substitutional carbon (C_O) with additional fluorine near the a-SiO2/a-InGaZnO4 heterointerface, 5.4 Å from interface 1 on the amorphous InGaZnO4 side by r2SCAN (remark: one site in one model; includes a wider rearrangement of the stack; an unsure charge correction; its depth differs with its charge; not checked against measurements) -> binding energy (positive if bound) relative to interstitial F 5.1 Å into the amorphous InGaZnO4 (Fermi level at the CBM of amorphous InGaZnO4) 2.30 eV